First-principles data

formula  space group  method  computed band gap by G0W0, before the exciton [eV]
Sn$_{12}$Ge$_{11}$TeO$_{48}$  P2/m  G₀W₀@r2SCAN, before the exciton  1.56
AsS2  P21  G₀W₀@r2SCAN, before the exciton  2.36
Al$_{34}$(NH)$_4$(NH$_2$)N$_{31}$  Cm  G₀W₀@r2SCAN, before the exciton  5.70
VO(NO$_3$)$_3$  P2$_1$/c  G₀W₀@r2SCAN, before the exciton  6.28
ZnGa$_2$SiP$_4$  I-42m  G₀W₀@r2SCAN, before the exciton  2.30
cubic perovskite CsCdF3  -  G₀W₀@r2SCAN, before the exciton  7.02
double perovskite Sr$_2$AlTaO$_6$  Fm-3m  G₀W₀@r2SCAN, before the exciton  5.98
KW$_2$O$_4$F$_5$  P2/c  G₀W₀@r2SCAN, before the exciton  5.55
natroxalate (Na$_2$C$_2$O$_4$)  -  G₀W₀@r2SCAN, before the exciton  7.54
CsGaS2-mC16  C2/c  G₀W₀@r2SCAN, before the exciton  5.13
Pb$_2$HfO$_6$  Pbcn  G₀W₀@r2SCAN, before the exciton  2.08
W$_3$Te$_2$Se$_4$  Cm  G₀W₀@r2SCAN, before the exciton  1.44
H8Si12C4O23F2  P1  G₀W₀@r2SCAN, before the exciton  8.11
FrRbS  P-62m  G₀W₀@r2SCAN, before the exciton  3.25
LiN$_3$O$_4$·2H$_2$O  C2/c  G₀W₀@r2SCAN, before the exciton  6.65
CdInBr3  Pnma  G₀W₀@r2SCAN, before the exciton  3.55
BeMoO$_4$  Pm-3n  G₀W₀@r2SCAN, before the exciton  7.23
PdHf7O16  Cc  G₀W₀@r2SCAN, before the exciton  3.21
AgMg$_2$GaSe$_4$  Pmn2$_1$  G₀W₀@r2SCAN, before the exciton  3.03
Sn$_2$GeO$_6$  P4$_2$/mnm  G₀W₀@r2SCAN, before the exciton  3.43
Ca$_9$CdO$_{10}$  C2/m  G₀W₀@r2SCAN, before the exciton  5.71
InSb$_3$S$_6$  Cmc2$_1$  G₀W₀@r2SCAN, before the exciton  2.15
Sr$_2$Si$_3$O$_8$  P2$_1$  G₀W₀@r2SCAN, before the exciton  7.65
H2SiCO  Cmc21  G₀W₀@r2SCAN, before the exciton  7.57